Calculated properties

Calculations on Na2TiF6 (P-31m) (on the lattice of Na2ZrF6) with GGA-PBEsol yield a G_Hill of 18.56 GPa, a Young's modulus E in the Hill approximation of 45.65 GPa, an elastic stiffness constant C11 of 48.99 GPa, an elastic stiffness constant C12 of 14.48 GPa and an elastic stiffness constant C13 of 17.10 GPa.

Calculations on V3FeN (Cmcm) with HSE yield a DOS within ~0.2 eV of EF of 0.588 states/eV per atom.

With GGA-PBEsol, we obtain for CaSn2Se3 (calcium tin selenide) (P-3m1) a computed minimum direct energy gap of 0.170 eV.

With HISS, we obtain for the Fe-Cu compound Fe3Cu2 (R-3m) (remark: not the ground state) a computed band gap Eg of 0.00 eV.

Calculations on Ni2SiO4 (Fd-3m) (-1.5% uniaxial strain along [111]) with r²SCANh yield a computed band gap Eg of 3.87 eV.

Experiment gives unstrained CuGaSe2 (chalcopyrite, I-42d) a band gap of 1.72 eV. With r²SCAN, we obtain for chalcopyrite CuGaSe2 ((110) plane strained biaxially by +1.6%, remaining dimensions unchanged) a computed minimum direct energy gap of 0.425 eV.

Calculations on the Ti-Fe-Pt compound TiFePt2 (I4/mmm) with HSE yield a DOS within ~0.2 eV of EF of 0.322 states/eV per atom, a degree of spin polarisation around EF of -5.54 %, a G_Hill of 105.5 GPa, a Young's modulus E in the Hill approximation of 271.6 GPa, an elastic stiffness constant C11 of 298.4 GPa and an elastic stiffness constant C12 of 181.9 GPa.

Calculations on ordered GeS0.25Se0.75 (P4/mmm) with PET-OMAD-S (machine-learned potential) yield a ΔHf of -0.24 eV per atom.